DFT results

Nb4VGe (space group Amm2)
functional: OFR2
remark: doubtful: it includes the strain energy of another functional's geometry
enthalpy of mixing ΔH_mix from the Cmmm end members V₅Ge and Nb₅Ge: 30.89 meV per atom